Q: What does r2SCAN+rVV10 give for EuIBr (Pnma)?
A: The average QTAIM charge of Eu is 1.52 e, the average QTAIM charge of I is -0.74 e and the average QTAIM charge of Br is -0.78 e.

Q: What does r2SCAN+rVV10 give for monoclinic Na2CeAcTe4 (P2/m)?
A: The average QTAIM charge of Na is 0.86 e, the average QTAIM charge of Ce is 1.72 e, the average QTAIM charge of Ac is 1.90 e and the average QTAIM charge of Te is -1.33 e.

Task: estimate the DFT (r2SCAN) result for cubic Ba2DyBiO6 (Fm-3m).
Answer: average QTAIM charge of Ba 1.60 e, average QTAIM charge of Dy 2.17 e, average QTAIM charge of Bi 2.62 e and average QTAIM charge of O -1.33 e

Task: estimate the r2SCAN+rVV10 result for trigonal Nb3AtBr7 (P3m1).
Answer: average QTAIM charge of Nb 1.36 e, average QTAIM charge of At -0.16 e and average QTAIM charge of Br -0.56 e

Task: estimate the DFT (r2SCAN) result for tetragonal CaLa3Co8P8 (P4/mmm).
Answer: average QTAIM charge of Ca 1.38 e, average QTAIM charge of La 1.55 e, average QTAIM charge of Co 0.08 e and average QTAIM charge of P -0.83 e

Q: What does DFT (r2SCAN) give for hexagonal Sc5Rh3 (P6_3/mcm)?
A: The average QTAIM charge of Sc is 1.34 e and the average QTAIM charge of Rh is -2.24 e.

Task: estimate the DFT (r2SCAN) result for orthorhombic Ca3Au3In (Pnma).
Answer: average QTAIM charge of Ca 1.40 e, average QTAIM charge of Au -1.36 e and average QTAIM charge of In -0.12 e

Q: What does DFT (r2SCAN) give for Ca3Pd3Al (Cmcm)?
A: The average QTAIM charge of Ca is 1.35 e, the average QTAIM charge of Pd is -1.70 e and the average QTAIM charge of Al is 1.07 e.

Q: What does DFT (r2SCAN) give for trigonal Tl2TcF6 (P-3m1)?
A: The average QTAIM charge of Tl is 0.92 e, the average QTAIM charge of Tc is 2.39 e and the average QTAIM charge of F is -0.71 e.

Task: estimate the r2SCAN+U+rVV10 result for tetragonal RbLiMnI4 (I-4).
Answer: average QTAIM charge of Rb 0.83 e, average QTAIM charge of Li 0.89 e, average QTAIM charge of Mn 1.18 e and average QTAIM charge of I -0.72 e

Q: What does DFT (r2SCAN) give for cubic Sr2PtZrO6 (Fm-3m)?
A: The average QTAIM charge of Sr is 1.64 e, the average QTAIM charge of Pt is 1.69 e, the average QTAIM charge of Zr is 2.61 e and the average QTAIM charge of O is -1.26 e.

Task: estimate the DFT (r2SCAN) result for cubic ScZrCuZn (F-43m).
Answer: average QTAIM charge of Sc 1.47 e, average QTAIM charge of Zr 1.13 e, average QTAIM charge of Cu -1.35 e and average QTAIM charge of Zn -1.25 e

Q: What does DFT (r2SCAN) give for LiLaNiSn (F-43m)?
A: The average QTAIM charge of Li is 0.84 e, the average QTAIM charge of La is 1.15 e, the average QTAIM charge of Ni is -0.83 e and the average QTAIM charge of Sn is -1.17 e.

Task: estimate the DFT (r2SCAN) result for tetragonal La2Ir4AlSi3 (P-4m2).
Answer: average QTAIM charge of La 1.61 e, average QTAIM charge of Ir -1.86 e, average QTAIM charge of Al 1.94 e and average QTAIM charge of Si 0.76 e

Task: estimate the DFT (r2SCAN) result for tetragonal BaSc2Sn2O (P4/mmm).
Answer: average QTAIM charge of Ba 1.26 e, average QTAIM charge of Sc 1.60 e, average QTAIM charge of Sn -1.50 e and average QTAIM charge of O -1.47 e

Q: What does r2SCAN+rVV10 give for monoclinic BeSnF4 (P2_1/m)?
A: The average QTAIM charge of Be is 1.78 e, the average QTAIM charge of Sn is 1.67 e and the average QTAIM charge of F is -0.86 e.

Task: estimate the DFT (r2SCAN) result for rhombohedral K3ReTeO8 (R3m).
Answer: average QTAIM charge of K 0.89 e, average QTAIM charge of Re 2.92 e, average QTAIM charge of Te 3.12 e and average QTAIM charge of O -1.09 e

Task: estimate the r2SCAN+rVV10 result for trigonal PbHfCl6 (P-31c).
Answer: average QTAIM charge of Pb 1.36 e, average QTAIM charge of Hf 2.49 e and average QTAIM charge of Cl -0.64 e

Task: estimate the r2SCAN+rVV10 result for Sr6Ag2NS (P21/c).
Answer: average QTAIM charge of Sr 1.27 e, average QTAIM charge of Ag -1.98 e, average QTAIM charge of N -2.06 e and average QTAIM charge of S -1.62 e

Q: What does r2SCAN+U give for CoSnO3 (R3c)?
A: The average QTAIM charge of Co is 1.39 e, the average QTAIM charge of Sn is 2.57 e and the average QTAIM charge of O is -1.32 e.

Task: estimate the DFT (r2SCAN) result for cubic MgHfPtCu (F-43m).
Answer: average QTAIM charge of Mg 1.60 e, average QTAIM charge of Hf 1.69 e, average QTAIM charge of Pt -2.41 e and average QTAIM charge of Cu -0.87 e

Q: What does DFT (r2SCAN) give for monoclinic Pa2S5 (C2/c)?
A: The average QTAIM charge of Pa is 2.35 e and the average QTAIM charge of S is -0.94 e.

Q: What does DFT (r2SCAN) give for monoclinic Ir3PtGe4 (Pm)?
A: The average QTAIM charge of Ir is -0.62 e, the average QTAIM charge of Pt is -0.63 e and the average QTAIM charge of Ge is 0.62 e.

Q: What does DFT (r2SCAN) give for tetragonal Mn3Pt12Sb (P4/mmm)?
A: The average QTAIM charge of Mn is 1.13 e, the average QTAIM charge of Pt is -0.37 e and the average QTAIM charge of Sb is 1.05 e.